DFT results

With r2SCAN+U, we obtain for LaMnO₃ (space group P6₃/mmc) a number of electrons in occupied 5d states per La atom of 1.1, an occupied La 5d band center relative to the Fermi level of -3.40 eV, a number of electrons in occupied 4f states per La atom of 0.2, an occupied La 4f band center relative to the Fermi level of -2.21 eV, a number of electrons in occupied 3d states per Mn atom of 4.9 and an occupied Mn 3d band center relative to the Fermi level of -3.69 eV.
With r2SCAN + spin-orbit coupling, we obtain for BaYON (space group Pca21) a VB spin splitting of 5 meV and a spin splitting of the conduction band of 0.00 meV.
Calculations on NaCuZrS₃ (space group Cmcm) with r2SCAN + spin-orbit coupling yield a VB spin splitting of 0.00 meV, a valence-band linear Rashba/Dresselhaus spin-splitting coefficient of 0.00 eV Å, a spin splitting of the conduction band of 0.00 meV and a spin-splitting coefficient α for conduction electrons of 0.00 eV Å.
With r²SCAN, we obtain for C₁₉H₁₁NO₂RuS (space group P-1) a r2SCAN-calculated gap in the absence of spin-orbit effects of 2.52 eV.
Calculations on YMg₂Rh₂ (space group P4/mbm) with r²SCAN yield a mean interband ε″ (800–2500 nm) of 29.
Calculations on FeNi5Cu2 (space group I4/mmm) with r²SCAN yield an average QTAIM atomic volume of Fe of 10.0 Å³, an average QTAIM atomic volume of Ni of 11.0 Å³ and an average QTAIM atomic volume of Cu of 11.0 Å³.
With r²SCAN, we obtain for Y₂PdGa₆ (space group Fm-3m) a volume of 19 A^3/atom.
With r²SCAN, we obtain for Ag₅AsSe₆ (space group C2/m) an average QTAIM atomic volume of Ag of 18.3 Å³, an average QTAIM atomic volume of As of 16.9 Å³ and an average QTAIM atomic volume of Se of 23.8 Å³.
Calculations on Nb4AgGaC2 (space group P-6m2) with r²SCAN yield a number of electrons in occupied 4d states per Nb atom of 4.1, an occupied Nb 4d band center relative to the Fermi level of -3.13 eV, a number of electrons in occupied 4d states per Ag atom of 9.7, an occupied Ag 4d band center relative to the Fermi level of -4.88 eV, a number of electrons in occupied 4s states per Ga atom of 1.1 and an occupied Ga 4s band center relative to the Fermi level of -6.49 eV.
With r²SCAN, we obtain for Ti₂TaCu (space group P4/mmm) a density of electronic states at εF of 1.05 per eV per atom.
With r²SCAN, we obtain for FeZn₅ (space group Cmmm) a Bader partial charge averaged over Fe sites of 0.11 e and a Bader partial charge averaged over Zn sites of -0.02 e.
With r2SCAN+U, we obtain for CoRuF6 (space group R-3) a B/G of 1.51, a longitudinal speed of sound of 3.84 km/s, a sound velocity vT (shear mode) of 2.28 km/s, an average sound speed v_avg of 2.52 km/s, a Debye temperature of 324 K and a glass limit of κ_lat of 0.87 W m⁻¹ K⁻¹.
Calculations on SrPdO₃ (space group Cmcm) with r²SCAN yield a rigidity modulus of 77.2 GPa, an elastic modulus of 198 GPa, a ν of 0.28, a ρ of 6.56 g/cm3, a B of 151 GPa and a universal anisotropy index (5G_V/GR + KV/KR − 6) of 0.45.
With r²SCAN, we obtain for CaRh₅As₂ (space group Immm) a minimum Rh–As interatomic distance of 2.36 Å and a minimum Ca–As interatomic distance of 3.11 Å.
Calculations on BaCuGe (space group Pnma) with r²SCAN yield a Bader partial charge averaged over Ba sites of 1.25 e, a Bader partial charge averaged over Cu sites of -0.28 e and a Bader partial charge averaged over Ge sites of -0.97 e.
Calculations on Ti₅WMn₄ (space group P4/mmm) with r²SCAN yield an electronic density of states N(EF) with SO coupling of 1.16 per eV per atom and a cohesive energy including spin-orbit coupling of 4.44 eV atom⁻¹.
Calculations on CaPd₃In₂ (space group P6₃/mmc) with r²SCAN yield a real part of the relative permittivity at 633 nm of -9.0 and an absorptive part ε2 of the complex permittivity for 633 nm light of 7.1.
Calculations on LiPbInBr₄ (space group P2₁/m) with r2SCAN+rVV10 yield a Bader partial charge averaged over Li sites of 0.89 e, a Bader partial charge averaged over Pb sites of 1.21 e, a Bader partial charge averaged over In sites of 0.77 e and a Bader partial charge averaged over Br sites of -0.72 e.
With HSE, we obtain for KAg₂HfF₈ (space group P-1) a computed band gap of 1.2 eV.
With r²SCAN, we obtain for La2TiPt3Ga4 (space group P-4m2) an ε2^inter(3 eV) of 9.8 and an ε2^inter(5 eV) of 7.6.
Calculations on TaNbB2 (space group Amm2) with r²SCAN yield a C11 of 568 GPa, a C12 of 180 GPa, a C13 of 133 GPa, a C22 of 520 GPa, a C23 of 149 GPa and a C33 of 568 GPa.
With r²SCAN, we obtain for SrAg₂AlS₄ (space group I222) a rigidity modulus of 23.0 GPa, an elastic modulus of 60.8 GPa, a ν of 0.32, a ρ of 4.39 g/cm3, a B of 55.1 GPa and a universal anisotropy index (5G_V/GR + KV/KR − 6) of 0.28.
Calculations on Pt₇CuBi₂Sb₂ (space group I4/mmm) with r²SCAN yield a minimum Pt–Sb interatomic distance of 2.61 Å, a minimum Pt–Cu interatomic distance of 2.76 Å, a shortest Pt–Pt bond length of 2.76 Å and a minimum Pt–Bi interatomic distance of 2.79 Å.
Calculations on TaNi6Al (space group P63/mmc) with r²SCAN yield a plasma energy of 2.04 eV, a root-mean-square Fermi velocity of 3.38 ×10⁵ m/s, a product of electrical resistivity ρ and carrier mean free path λ of 43.5 ×10⁻¹⁶ Ω m², a ħω_p,min of 1.98 eV, a highest plasma frequency ωp in any direction of 2.16 eV and a resistivity scaling figure of merit ρλ for the best axis of 34.1 ×10⁻¹⁶ Ω m².